{"formula": "BaSrTa2O4N2", "sg": "Cmc21", "case": "(010) facet", "xc": "HSE06, as a correction to r²SCAN+rVV10", "ionization energy I from DFT-HSE06 [eV]": 2.72, "electron affinity χ calculated with HSE06 [eV]": 0.95}
{"formula": "DyNi2P2", "sg": "I4/mmm", "xc": "r2SCAN", "ΔH_f [eV atom⁻¹]": -1.1}
{"formula": "OsPt3Si2", "sg": "P-4m2", "case": "(112) facet", "xc": "r2SCAN", "electron work function [eV]": 5.1}
{"formula": "TiAg2Au", "sg": "P4/nmm", "xc": "r2SCAN", "ρ_calc [g/cm³]": 11.18, "energy above the convex hull of competing phases [meV atom⁻¹]": 49, "cohesive energy per atom [eV atom⁻¹]": 3.65, "N(E_F) [per eV per atom]": 0.38}
{"formula": "Tl(IO3)(SeO4)", "sg": "P-1", "xc": "r²SCAN+rVV10", "volume [Å³ per atom]": 15}
{"formula": "Hf5BN3", "sg": "P3m1", "xc": "r2SCAN", "volume [Å³ per atom]": 13}
{"formula": "ZnPdF6", "sg": "R-3", "case": "(01-12) facet", "xc": "r²SCAN+rVV10", "ionization potential (semilocal DFT) [eV]": 9.66, "electron affinity χ from a semilocal functional [eV]": 7.46}
{"formula": "BaCu2Ga", "sg": "R-3m", "xc": "PBEsol", "magnetic moment per atom [μB per atom]": 0.0}
{"formula": "Cu2ZnSiS4", "sg": "C2/m", "xc": "r²SCAN+rVV10", "magnetic moment per atom [μB per atom]": 0.0}
{"formula": "CsAlTe2", "sg": "C2/c", "xc": "r2SCAN", "ρ_calc [g/cm³]": 4.09, "energy above the convex hull of competing phases [meV atom⁻¹]": -98, "cohesive energy per atom [eV atom⁻¹]": 3.22}
{"formula": "Na2Cd", "sg": "P63/mmc", "xc": "r²SCAN+rVV10", "G-modulus [GPa]": 3, "tensile modulus [GPa]": 9}
{"formula": "Ni4GaSb3", "sg": "Pmm2", "xc": "r2SCAN", "volume [Å³ per atom]": 16}
{"formula": "Co3RuPd2", "sg": "P4/mmm", "case": "(103) facet", "xc": "r2SCAN", "remark": "on (103), O next to Co, H to Pd", "r2SCAN E_act for H2O_ads dissociation [eV]": 0.80, "r2SCAN activation energy for H2O dissociation from the gas phase [eV]": 0.18, "H2O dissociation TS energy (r2SCAN) [eV]": 0.18}
{"formula": "Gd3Al5O12 garnet", "xc": "r²SCAN (on a learned potential's structures, which DFT didn't relax again where its forces were small, with any size correction from that potential's own relaxations)", "3D migration barrier of interstitial H [eV]": 0.54}
{"formula": "FeTi2O5", "sg": "Cmcm", "xc": "r2SCAN", "G-modulus [GPa]": 62, "tensile modulus [GPa]": 168}
{"formula": "Mn5Ge3", "sg": "P63/mcm", "case": "(10-10) surface", "xc": "r2SCAN", "surface energy σ [J m⁻²]": 1.4}
{"formula": "Ti2CSb", "sg": "R-3m", "case": "(0001) facet", "xc": "PET-MAD, on structures that it relaxed and DFT didn't", "remark": "on (0001), next to Sb and Ti", "dissociative adsorption energy of H2 with fragments on neighboring sites, relaxed and evaluated with a machine-learned potential [eV]": -1.02}
{"formula": "NaGeB3", "sg": "Cmcm", "xc": "r2SCAN", "ion-clamped dielectric constant (r²SCAN)": 8.62}
{"formula": "Li2PtSn", "sg": "F-43m", "xc": "r²SCAN+rVV10", "ρ_calc [g/cm³]": 8.78, "energy above the convex hull of competing phases [meV atom⁻¹]": -59, "cohesive energy per atom [eV atom⁻¹]": 3.88, "N(E_F) [per eV per atom]": 0.32}
{"formula": "Sc3Zr4Ge6Te", "sg": "Pmmn", "xc": "r²SCAN+rVV10", "ρ_calc [g/cm³]": 6.43, "energy above the convex hull of competing phases [meV atom⁻¹]": 36, "cohesive energy per atom [eV atom⁻¹]": 5.49, "N(E_F) [per eV per atom]": 0.42}
{"formula": "InBO3", "sg": "P6322", "xc": "r2SCAN", "ΔH_f [eV atom⁻¹]": -2.2}
{"formula": "ilmenite NaBiO3", "sg": "R-3", "xc": "r2SCAN", "ρ_calc [g/cm³]": 6.49, "energy above the convex hull of competing phases [meV atom⁻¹]": -20, "cohesive energy per atom [eV atom⁻¹]": 3.65, "experiment": "density = 6.5 g/cm³ (given as relative density)"}
{"formula": "WB4", "sg": "P63/mmc", "case": "(10-12) facet", "xc": "r2SCAN", "surface energy σ [J m⁻²]": 3.4}
{"formula": "B4Se3S3", "sg": "P-62c", "case": "(0001) surface", "xc": "r²SCAN+rVV10", "surface energy σ [J m⁻²]": 0.1}